Calculated properties

[r2SCAN] Hg₄Pb₂SSe₅ (space group P3m1): onset of strong absorption (10 per μm) = 1.644 eV, reflectance at 589 nm = 29.62 %, refractive index at 589 nm = 3.157, extinction coefficient at 589 nm = 0.814, refractive index at 193 nm = 1.777, extinction coefficient at 193 nm = 1.711
[r²SCAN+D3(BJ)] C₂H₃AuClN (space group P2₁/m): onset of strong absorption (10 per μm) = 3.979 eV, reflectance at 589 nm = 11.16 %, refractive index at 589 nm = 2.003, extinction coefficient at 589 nm = 0.000, refractive index at 193 nm = 1.633, extinction coefficient at 193 nm = 0.771